Computed values

perovskite lutetium chromite | SevenNet-l3i5 (machine-learned potential) (remark: not the ground state; without LO-TO splitting) | highest optical phonon frequency at Γ: 670 cm⁻¹
CdSnHg2Te4 (space group Pmmm) | PET-MAD-S 1.6 (machine-learned potential) (remark: without LO-TO splitting) | highest optical phonon frequency at Γ: 116 cm⁻¹
monoclinic TaNbO4 (space group P21/c, No. 14) | SevenNet-0 (machine-learned potential) (remark: without LO-TO splitting) | highest optical phonon frequency at Γ: 602 cm⁻¹
orthorhombic K2PtSeS (space group Pmmm, No. 47), -2.4% biaxial strain in (001), no Poisson relaxation | PET-OMat-S (machine-learned potential) (remark: without LO-TO splitting) | highest optical phonon frequency at Γ: 334 cm⁻¹